First-principles data

tetragonal FeN (iron mononitride) (space group I4/mmm)
functional: DFT (PBEsol)
density: 7.083 g/cm³
lattice constant a: 2.855 Å
lattice constant c: 4.018 Å
mean distance from the Fe site to its 6 nearest neighbours: 2.015 Å

trigonal Ge2In2S5 (space group P-3m1)
functional: r²SCAN+rVV10
density: 4.666 g/cm³
mean distance to the nearest neighbour: 2.605 Å
lattice constant a: 3.813 Å
lattice constant c: 15.13 Å
mean distance from the In site to its 3 nearest neighbours: 2.513 Å

monoclinic Sn3SiC (space group Cm)
functional: r2SCAN meta-GGA
density: 5.620 g/cm³
mean distance to the nearest neighbour: 2.308 Å
lattice constant a: 13.28 Å
lattice constant b: 4.022 Å
lattice constant c: 9.980 Å
β of the conventional cell: 118.5 °

cubic perovskite CaNbO3
functional: r2SCAN meta-GGA
density: 4.706 g/cm³
mean distance to the nearest neighbour: 2.164 Å
lattice constant a: 3.997 Å
mean distance from the Nb site to its 6 nearest neighbours: 1.999 Å

rhombohedral YRu12B6 (space group R-3m)
functional: r2SCAN meta-GGA
density: 9.694 g/cm³
mean distance to the nearest neighbour: 2.237 Å
lattice constant a: 10.02 Å
lattice constant c: 8.074 Å
mean distance from the Y site to its 24 nearest neighbours: 3.353 Å

Hf5Ga2N3 (space group R-3m)
functional: r2SCAN meta-GGA
density: 12.30 g/cm³
mean distance to the nearest neighbour: 2.365 Å
lattice constant a: 3.180 Å
lattice constant c: 49.67 Å
mean distance from the Ga site to its 12 nearest neighbours: 3.023 Å

rhombohedral PtNi2Al4 (space group R-3m)
functional: r2SCAN meta-GGA
density: 6.632 g/cm³
mean distance to the nearest neighbour: 2.425 Å
lattice constant a: 3.715 Å
lattice constant c: 26.42 Å
mean distance from the Al site to its first shell of neighbours: 2.623 Å

rhombohedral TiTa2CrN4 (space group R3m)
functional: DFT (PBEsol)
density: 11.10 g/cm³
mean distance to the nearest neighbour: 2.114 Å
lattice constant a: 3.028 Å
lattice constant c: 29.27 Å
mean distance from the Ta site to its 6 nearest neighbours: 2.172 Å

hexagonal VPtGa (space group P63/mmc)
functional: r2SCAN meta-GGA
remark: not the ground state; doubtful
density: 12.20 g/cm³
mean distance to the nearest neighbour: 2.549 Å
lattice constant a: 4.332 Å
lattice constant c: 5.291 Å
mean distance from the Pt site to its 11 nearest neighbours: 2.706 Å

monoclinic Ca2V2N3 (space group C2/m)
functional: DFT (PBEsol)
density: 4.103 g/cm³
mean distance to the nearest neighbour: 2.050 Å
lattice constant a: 10.48 Å
lattice constant b: 3.243 Å
lattice constant c: 5.534 Å
β of the conventional cell: 105.4 °

monoclinic Sr2CuAuO4 (space group C2/m)
functional: HSE06 hybrid DFT
density: 6.838 g/cm³
mean distance to the nearest neighbour: 2.088 Å
lattice constant a: 7.068 Å
lattice constant b: 9.528 Å
lattice constant c: 3.604 Å
β of the conventional cell: 90.35 °

V2P (space group I4/mcm)
functional: r2SCAN meta-GGA
density: 5.919 g/cm³
mean distance to the nearest neighbour: 2.408 Å
lattice constant a: 5.569 Å
lattice constant c: 4.807 Å
mean distance from the P site to its 10 nearest neighbours: 2.409 Å

cubic FeAu (space group Pm-3m)
functional: r2SCAN meta-GGA
remark: not the ground state; doubtful
density: 13.70 g/cm³

SnGeO4 (space group P21/c)
functional: r2SCAN meta-GGA
density: 6.618 g/cm³
mean distance to the nearest neighbour: 1.915 Å
lattice constant a: 5.464 Å
lattice constant b: 4.623 Å
lattice constant c: 5.476 Å
β of the conventional cell: 112.1 °

L12 Pt3In, uniaxial strain ∥ [110]: +1.6%
functional: r2SCAN meta-GGA
density: 17.83 g/cm³
mean distance to the nearest neighbour: 2.834 Å
shortest distance from Pt to its first shell of neighbours: 2.834 Å
longest distance from Pt to its first shell of neighbours: 2.887 Å
mean transverse strain: -0.560 %
observed: unstrained Pt3In (yixunite, Pm-3m): density 18.33 g/cm³

orthorhombic Ti3Ir2NiIn2Si (space group Ama2)
functional: r2SCAN meta-GGA
density: 9.994 g/cm³
mean distance to the nearest neighbour: 2.549 Å
lattice constant a: 6.111 Å
lattice constant b: 12.65 Å
lattice constant c: 7.260 Å

tetragonal Pb2CdBi2 (space group I4/mmm)
functional: DFT (PBEsol)
density: 9.032 g/cm³
mean distance to the nearest neighbour: 3.293 Å
lattice constant a: 4.927 Å
lattice constant c: 14.31 Å
mean distance from the Pb site to its 4 nearest neighbours: 3.177 Å

CdPbMg2O4 (space group Pmm2)
functional: r²SCAN+rVV10
density: 5.616 g/cm³
mean distance to the nearest neighbour: 2.062 Å
lattice constant a: 5.733 Å
lattice constant b: 5.803 Å
lattice constant c: 3.842 Å
mean distance from the Pb site to its 4 nearest neighbours: 2.379 Å

monoclinic SnS2 (stannic sulfide) (space group P21/c)
functional: HSE06+D3
density: 3.447 g/cm³
mean distance to the nearest neighbour: 2.399 Å
lattice constant a: 6.343 Å
lattice constant b: 8.828 Å
lattice constant c: 6.398 Å
β of the conventional cell: 100.5 °
observed: SnS2 (α): density 4.5 g/cm³

tetragonal ordered Mg0.25Cd0.75Te (space group P-4m2)
functional: DFT (PBEsol)
density: 5.322 g/cm³
mean distance to the nearest neighbour: 2.802 Å
lattice constant a: 4.588 Å
lattice constant c: 12.92 Å
mean distance from the Cd site to its 4 nearest neighbours: 2.812 Å

monoclinic Cu8Ti3 (space group C2/m)
functional: r2SCAN meta-GGA
density: 7.667 g/cm³
mean distance to the nearest neighbour: 2.560 Å
lattice constant a: 7.993 Å
lattice constant b: 3.804 Å
lattice constant c: 9.775 Å
β of the conventional cell: 108.1 °

orthorhombic Cu2ZnPbS4 (space group Ama2)
functional: r2SCAN meta-GGA
density: 5.327 g/cm³
mean distance to the nearest neighbour: 2.344 Å
lattice constant a: 7.665 Å
lattice constant b: 7.981 Å
lattice constant c: 10.76 Å
mean distance from the Pb site to its 4 nearest neighbours: 2.624 Å

AlB4P5 (space group Imm2)
functional: r2SCAN meta-GGA
density: 2.832 g/cm³
mean distance to the nearest neighbour: 2.010 Å
lattice constant a: 3.310 Å
lattice constant b: 16.81 Å
lattice constant c: 4.745 Å
mean distance from the P site to its first shell of neighbours: 1.999 Å

rhombohedral Mg4Au3Pb (space group R-3m)
functional: r2SCAN meta-GGA
density: 9.693 g/cm³
mean distance to the nearest neighbour: 2.794 Å
lattice constant a: 4.717 Å
lattice constant c: 23.88 Å
mean distance from the Pb site to its 14 nearest neighbours: 3.190 Å

tetragonal V2Fe (space group I4/mmm)
functional: r2SCAN meta-GGA
remark: doubtful
density: 6.941 g/cm³
mean distance to the nearest neighbour: 2.519 Å
lattice constant a: 2.916 Å
lattice constant c: 8.878 Å
mean distance from the Fe site to its 8 nearest neighbours: 2.519 Å

monoclinic Cd3SnTe3S (space group Cm)
functional: r2SCAN meta-GGA
density: 5.845 g/cm³
mean distance to the nearest neighbour: 2.730 Å
lattice constant a: 31.90 Å
lattice constant b: 4.346 Å
lattice constant c: 7.156 Å
β of the conventional cell: 93.92 °

Fe4Ga5Si3 (space group C2)
functional: DFT (PBEsol)
density: 6.124 g/cm³
mean distance to the nearest neighbour: 2.303 Å
lattice constant a: 8.150 Å
lattice constant b: 8.640 Å
lattice constant c: 5.335 Å
β of the conventional cell: 108.7 °

tetragonal Zn8Si (space group I4/mmm)
functional: r2SCAN meta-GGA
density: 6.999 g/cm³
mean distance to the nearest neighbour: 2.724 Å
lattice constant a: 8.251 Å
lattice constant c: 3.842 Å
mean distance from the Zn site to its 12 nearest neighbours: 2.738 Å

rhombohedral CaTlInPbCl6 (space group R3)
functional: HSE06 hybrid DFT
density: 3.951 g/cm³
mean distance to the nearest neighbour: 2.864 Å
lattice constant a: 7.673 Å
lattice constant c: 19.27 Å
mean distance from the Cl site to its 4 nearest neighbours: 3.044 Å

Fe2Ni5Pd5 (space group Pmm2), Pmm2 order with 67% unlike pairs
functional: r2SCAN meta-GGA
density: 10.16 g/cm³
mean distance to the nearest neighbour: 2.578 Å
lattice constant a: 3.689 Å
lattice constant b: 3.708 Å
lattice constant c: 11.20 Å

Yb4P2O (space group I4/mmm)
functional: HSE06 hybrid DFT
density: 8.815 g/cm³
mean distance to the nearest neighbour: 2.492 Å
lattice constant a: 4.422 Å
lattice constant c: 14.84 Å
mean distance from the P site to its 9 nearest neighbours: 3.057 Å

NbZr3Se6Te2 (space group P3m1)
functional: r²SCAN+D3(BJ)
density: 5.851 g/cm³
mean distance to the nearest neighbour: 2.712 Å
lattice constant a: 3.688 Å
lattice constant c: 26.40 Å
mean distance from the Zr site to its 6 nearest neighbours: 2.758 Å